r2SCAN meta-GGA predicts that As5Ca2Cu6 (space group I4/mmm) has a magnetization M of 0.00 Bohr magnetons per atom.